DFT results

4Hb-tantalum(IV) sulfide in No. 194, antimony-on-sulfur substitution (site 1 of 2), 1 out of 24; HSE06+D3(BJ); energy of substitution: 2.19 eV
Pt2Al3 in No. 164, zinc-on-aluminum substitution (11-fold site), 1 out of 27; r2SCAN (remark: doubtful); energy of substitution: 0.86 eV
HfRh2Ga in I4/mmm, Ru substituting for Rh, 1 in 16; BEEF-vdW (remark: doubtful: it includes the strain energy of another functional's geometry); energy of substitution: 0.47 eV
CdZn2S3 in No. 8, silver-on-cadmium substitution (site 2 of 2), 1 out of 6; HSE06 (remark: doubtful: it includes the strain energy of another functional's geometry); energy of substitution: 2.37 eV